ilmenite-type ZnGeO3 (R-3), Nb substituting for Ge, 12.5% Nb by B3LYP => calculated largest energy gap near the Fermi level 3.356 eV, calculated occupied-unoccupied gap 1.060 eV, net spin magnetic moment per cell 1 μB, max. atomic spin moment ms 0.554 μB
SrRuTeO6 (#149), nitrogen at the oxygen position, substituted fraction x = 1/18 by N12 => calculated occupied-unoccupied gap 0.042 eV
AlB2-type YB2 (P6/mmm), W substituting for Y, 1 in 18 by r2SCAN+SOC (remark: doubtful: it includes the strain energy of another functional's geometry) => substitutional energy 0.8 eV
Ba2HfS2Se2 (I4/mmm) by sX-LDA => calculated bandgap 1.0 eV